First-principles data

Compound, Space group, System, Theory, Result
KLiBe2Sb2, P-3m1, -, PET-MAD-S 1.6 (machine-learned potential), lowest optical phonon at the zone centre (negative if imaginary) 63.59 cm⁻¹
orthorhombic WSi₂C₃, Imm2, +0.75% strain applied along the [001] axis, PET-OMat-S (machine-learned potential), lowest optical phonon at the zone centre (negative if imaginary) 147.0 cm⁻¹
orthorhombic BaCaBeSb₂, Cmc2₁, +1.6% biaxial strain parallel to (100), GGA-PBEsol, lowest optical phonon at the zone centre (negative if imaginary) 53.42 cm⁻¹
cubic MoNi₃, Pm3̄n, -, HSE06, lowest optical phonon at the zone centre (negative if imaginary) 128.0 cm⁻¹
Pb2ZnO2Cl2, C2/m, -, rVV10, lowest optical phonon at the zone centre (negative if imaginary) 59.83 cm⁻¹
rhombohedral Mo₃N₂, R3̄m, -, r²SCAN, lowest optical phonon at the zone centre (negative if imaginary) 110.6 cm⁻¹
orthorhombic InS, Pnnm, "+1% (100) biaxial strain, out-of-plane dimension fixed", r²SCAN, lowest optical phonon at the zone centre (negative if imaginary) 42.79 cm⁻¹; mean electronic relative permittivity 7.772; long-wavelength refractive index (mean over directions) 2.788
cubic TaRh₇, Fm3̄m, -, HSE06, lowest optical phonon at the zone centre (negative if imaginary) 95.33 cm⁻¹